When interstitial C at the coincidence interface of C54 TiSi2(001) with bcc Ta(110) (1 solute atom per 1.18 nm², 6:15 surface cell match, 10.7° rotation, Ta strained by 1.6% and 0.2%, a < b < c setting) is calculated with PBEsol (remark: the same calculation in r2SCAN missed its lab check; an idealized interface, with no sites tried inside the Ta; the conductor would break within itself first), the free-surface minus interface segregation energy per solute atom (Rice-Wang, negative = embrittling), with the solute on the TiSi₂ fracture surface is 0.97 eV.

When Si substituting for Al at the Σ5 (310)[001] symmetric tilt grain boundary in CsCl-type RuAl (one solute atom per 0.84 nm²) is calculated with r2SCAN (remark: not checked against measurements), the Rice-Wang change in work of separation per solute atom, solute at its most stable site on either fracture surface (negative if embrittling) is 0.12 eV, the change in work of separation per unit area (solute at its most stable site on either fracture surface) is 0.02 J m⁻² and the surface binding energy of the solute with respect to a substitutional site in bulk RuAl, most stable site on either fracture surface, negative for binding is -0.16 eV.

We ran r2SCAN on C at the coherent Rh(111)/Ru(0001) interface (1 solute per 0.75 nm², 1:1 surface unit cell match, twist angle 0°, Ru strain -0.6% and -0.6%) (remark: this method missed its lab check; an idealized interface, with no sites tried inside the Ru; the host has moments that may be an artifact; the conductor would break within itself first) and found that its change in ideal work of separation per segregant atom, Rice-Wang thermodynamic model, segregant on the Ru fracture surface (negative if embrittling) is -0.89 eV and its change in ideal work of separation per area, solute remaining on the Ru surface is -0.19 J m⁻².

We ran PBEsol on Mn substituting Cu at the metastable Σ5 (310)[001] symmetrical tilt grain boundary of θ-CuAl₂ (A = 0.91 nm² per solute) (remark: not checked against measurements) and found that its Rice-Wang change in work of separation per solute atom, solute at its most stable site on either fracture surface (negative if embrittling) is 0.59 eV.

When boron interstitial at the Σ5 (310)[001] symmetric tilt GB in NiAl (CsCl structure type) (A = 0.78 nm² per solute) is calculated with RPBE (remark: not checked against measurements), the Rice-Wang change in work of separation per solute atom, solute at its most stable site on either fracture surface (negative if embrittling) is 0.29 eV.

When Ge at the Σ3 (111)[1-10] symmetric tilt grain boundary in bcc Mo (one solute atom per 0.69 nm²) is calculated with r2SCAN (remark: only its sign was checked against measurements), the Rice-Wang change in work of separation per solute atom, solute at its most stable site on either fracture surface (negative if embrittling) is -0.95 eV and the change in work of separation per unit area (solute at its most stable site on either fracture surface) is -0.22 J m⁻².

We ran r2SCAN on P segregated at the Σ5 (210)[001] symmetric tilt grain boundary in fcc Ir (A = 0.83 nm² per solute) (remark: only its sign was checked against measurements; the fracture surfaces are metastable) and found that its Rice-Wang change in work of separation per solute atom, solute at its most stable site on either fracture surface (negative if embrittling) is -1.97 eV and its change in work of separation per unit area (solute at its most stable site on either fracture surface) is -0.38 J m⁻².

When interstitial N at the coincidence interface of Si-terminated CoSi2(111) with N-terminated wurtzite AlN(000-1) (one solute atom per 1.10 nm², matched at 9:13 surface cells, rotated by 13.9°, AlN strained by 0.7% and 0.7%) is calculated with r2SCAN (remark: this method missed its lab check; an idealized interface, with no sites tried inside the AlN; the conductor would break within itself first; includes a transfer of charge that parted faces wouldn't have), the free-surface minus interface segregation energy per solute atom (Rice-Wang, negative = embrittling), with the solute on the AlN fracture surface is 0.60 eV and the ΔW_sep (solute on the AlN fracture surface) is 0.09 J m⁻².